Computed values

[DFT (r2SCAN)] the Σ3 (33-1)/(1 1 13)[1-10] asymmetric tilt grain boundary in fcc Al (remark: a lower structure may exist): smallest distance between two Al atoms = 2.70 Å
[DFT (r2SCAN)] Σ29 (423)[11-2] symmetric tilt grain boundary in CsCl-type RuAl: smallest distance between two Al atoms = 2.69 Å, minimum Al–Ru separation = 2.32 Å, smallest distance between two Ru atoms = 2.46 Å
[DFT (r2SCAN)] Σ13 (431)[-111] symmetric tilt grain boundary in CsCl-type IrAl: smallest distance between two Al atoms = 2.64 Å, minimum Al–Ir separation = 2.41 Å, smallest distance between two Ir atoms = 2.75 Å